compound	space group	method	remark	formation energy per atom [eV/atom]
Pb3Zn3S2Se4	#99	PBEsol	doubtful: it includes the strain energy of another functional's geometry	-0.37